With r2SCAN-D4//ωB97X-D3(BJ), we obtain for the reaction of Nb(CH3)3Cl2 with Si2H6 to form Nb(SiH3)(CH3)2Cl2 and SiH3CH3 in the gas phase (remark: not checked against measurements) a reaction enthalpy at 298 K of -3.5 kJ/mol.

Calculations on a Ga atom (bonded to 1 H at 1.89 Å and 3 As at 2.40 to 2.41 Å; bonded to the added H; 6.7 Å into the Al0.25Ga0.75As from the interface) at interstitial H (charge +1; 5.6 Å into the Al0.25Ga0.75As from the interface) in a stack of pseudomorphic Al0.25Ga0.75As/GaAs(001) with HSE06 (remark: one small model of the interface; the alloy is an ordered stand-in) yield an intrinsic-atomic-orbital (IAO) charge of Ga (ground state) of 0.21 e.

Calculations on an O atom (bonded to 3 In and 1 Ga; 3.54 Å from the defect) at an O vacancy (charge +2; the missing O was bonded to 2 Ga and 1 Zn; nearest metals Zn at 2.2 Å, In at 2.5 Å, Ga at 2.7 Å, Ga at 3.0 Å and Zn at 3.2 Å) in amorphous 2:3:1 indium-gallium-zinc oxide with r2SCAN (remark: not checked against measurements; a learned potential made the glass; without the cell's charged background, about 0.2 eV higher per unit of positive charge; with the core hole its sign may differ) yield an initial-state O 1s binding-energy shift (relative to its element's mean in the defect-free film) of 0.17 eV and an initial-state O 1s binding-energy shift (relative to the same atom without the defect) of 0.05 eV.

Calculations on the reaction GeH2C4H9* → GeH3* + CH2C(CH3)2(g) (β-hydride elimination; the group's β H atom goes to the Ge atom that bore the alkyl) at the two atoms of one dimer (Ge-GeH2C4H9 and Ge-H) on otherwise H-covered Si(001)-2×1, with its top layer of Ge (slab area 2.36 nm² per cell) with HSE06-D3(BJ)//r2SCAN+rVV10 (remark: not checked against measurements) yield a reaction energy (to the separated products) of 1.30 eV, a reaction energy (to the adsorbed products, before desorption) of 1.07 eV and a desorption energy of the gaseous product of 0.23 eV.

Calculations on the reaction Al(N(CH3)3)* → Al* + N(CH3)3* on Rh(111) precovered with 9.9 AlCl per nm² (cell cross-section 1.01 nm^2) with harmonic transition-state theory on optB88-vdW//rev-vdW-DF2 (remark: the same calculation in rev-vdW-DF2 missed its lab check on clean surfaces' barriers; the surface itself rearranges; the layer rearranges into a higher form than its reference, and a lower one may exist; an adsorbed state may be short-lived; the saddle has no imaginary mode on a rigid slab) yield a log10 of the forward rate constant in s⁻¹ (200 °C) of 6.7, a log10 of the forward rate constant in s⁻¹ (300 °C) of 7.9 and a log10 of the forward rate constant in s⁻¹ (400 °C) of 8.7.

Calculations on the recoil ejection of F from the surface of fluorinated α-Al2O3(0001), with 15.3 bridging F per nm², then modified (O replaced by 2 F: 0.7 per nm²) (topmost F, bonded to 1 surface Al atom, initial velocity along the outward normal, 1.37 nm² supercell, T = 0 K) with HSE06 on r2SCAN geometries (remark: not checked against measurements) yield a frozen-atom removal energy (to take neutral F far away with every atom frozen) of 6.86 eV.

Calculations on ZrO2 (Pca2₁) doped with Sn at 6.25% of the cation sublattice (one Zr30Sn2O64 quasi-random supercell as a single-domain (111) film, equibiaxial strain of 0%, Voigt axes set with 1 on the long axis and 3 on the polarization vector counted from the fluorite structure) with r2SCAN (remark: not checked against measurements) yield a piezoelectric constant d33,f of a clamped film (along its normal) of -3.40 pm/V.

Calculations on the gas-phase abstraction Ir(Me-amd)(CO)2 + H → Ir(CH3NC(CH3)NCH2)(CO)2 + H2 (Me-amd: N,N'-dimethylacetamidinate) with PBE0-D3(BJ)//ωB97X-D3(BJ) (remark: the same calculation in ωB97M-V missed its lab check on activation energies) yield an activation enthalpy at 298 K (from separated reactants, doublet path) of -2.0 kJ/mol.